Simulation summary

Q: What does BEEF-vdW on rescaled rev-vdW-DF2 geometries give for subsurface B interstitial in Si-terminated h-MoSi2(10-11) (1.4 boron atoms per nm², in the most stable of the sites lying 2.15 to 4.3 Å under the surface) (remark: the same calculation in rev-vdW-DF2 missed its lab check on pure metals)?
A: The E_abs(B) vs. BH3(g) − 3/2 H2(g) (exothermic if < 0) is 0.44 eV and the energy with respect to surface-adsorbed B is 1.20 eV.

Q: What does BEEF-vdW on rescaled rev-vdW-DF2 geometries give for subsurface B_i below the stepped Ru(10-15) surface (1.0 B/nm², most stable site at depth ≤ 2.15 Å) (remark: the same calculation in rev-vdW-DF2 missed its lab check on pure metals)?
A: The E_abs(B) vs. BH3(g) − 3/2 H2(g) (exothermic if < 0) is -0.72 eV and the energy with respect to surface-adsorbed B is 0.86 eV.

Q: What does BEEF-vdW on rescaled rev-vdW-DF2 geometries give for an interstitial S atom in the subsurface layers of the Si/Ti-terminated Ti5Si3(0001) slab (2.1 S/nm², most stable site at depth ≤ 2.15 Å) (remark: the same calculation in rev-vdW-DF2 missed its lab check on pure metals)?
A: The absorption energy (S referenced to gas-phase H2S − H2, negative = exothermic) is -2.58 eV and the energy with respect to surface-adsorbed S is 0.42 eV.

Task: estimate the rev-vdW-DF2 result for an interstitial N atom beneath the Al3Ti(110) surface with Al termination (1.4 N/nm², most stable site at depth ≤ 2.15 Å) (remark: this method missed its lab check on pure metals).
Answer: E_abs(N) vs. NH3(g) − 3/2 H2(g) (exothermic if < 0) -0.61 eV and energy with respect to surface-adsorbed N -0.06 eV

Task: estimate the BEEF-vdW on rescaled rev-vdW-DF2 geometries result for O in a subsurface interstitial site of TiN(100) (1.4 O/nm², most stable site at depth ≤ 2.15 Å) (remark: the same calculation in rev-vdW-DF2 missed its lab check on pure metals; a host atom moved far off its site).
Answer: absorption energy (O referenced to gas-phase H2O − H2, negative = exothermic) 2.66 eV and energy with respect to surface-adsorbed O 3.32 eV

Task: estimate the RPBE on rescaled rev-vdW-DF2 geometries result for interstitial H in the Ir(111) subsurface (1.7 hydrogen atoms per nm², in the most stable of the sites lying 2.15 to 4.3 Å under the surface).
Answer: H solution energy relative to half a gas-phase H2 molecule (negative if exothermic) 1.11 eV

Q: What does rev-vdW-DF2 give for subsurface interstitial C under the Mo(100) surface (1.3 C atoms/nm², most stable site up to 2.15 Å deep) (remark: this method missed its lab check on pure metals)?
A: The E_abs (C reference: CH4(g) − 2 H2(g), exothermic if < 0) is 1.41 eV and the energy with respect to surface-adsorbed C is 1.67 eV.

Q: What does rev-vdW-DF2 give for Ru/Si-terminated CsCl-type RuSi(110) slab with F in a subsurface interstitial position (1.4 fluorine atoms per nm², in the most stable of the sites lying 2.15 to 4.3 Å under the surface) (remark: this method missed its lab check on pure metals)?
A: The reaction energy for HF(g) → F(absorbed) + ½ H2(g) (negative if exothermic) is 4.06 eV and the energy with respect to surface-adsorbed F is 4.97 eV.